Computed values

Task: estimate the SOGGA result for Ba2AlNbO6 (space group Fm-3m).
Answer: static relative permittivity 25.0

Q: What does r²SCAN+D3(BJ)-ATM give for RbK2NaBr4 (space group P2/m) ((001) biaxial strain, ε = -1.5%)?
A: The static relative permittivity is 5.9.

Measurements on unstrained PbTiO3 (P4mm) find a static permittivity of 210 (298 K).
Task: estimate the r²SCAN result for macedonite (PbTiO3) (applied [001]–[100] shear of +2.25%) (remark: doubtful: two programs disagree under PBEsol).
Answer: static relative permittivity 39.5

Q: What does GGA-PBEsol give for Sr2BiTaO6 (space group R-3)?
A: The static relative permittivity is 137.8.

Q: What does r²SCAN give for HfGe5N8 (space group F-43m)?
A: The static relative permittivity is 16.7.

Task: estimate the r²SCAN result for La2ScAlO6 (space group P-6m2).
Answer: static relative permittivity 25.4

Task: estimate the r²SCAN result for K2SeI4 (space group I4/mmm) (+3.38% shear strain between [001] and [110]).
Answer: static relative permittivity 8.2

Task: estimate the GGA-PBEsol result for RhAl3S6 (space group R-3) (+1.6% uniaxial strain along [0001], other dimensions held) (remark: doubtful).
Answer: static relative permittivity 17.2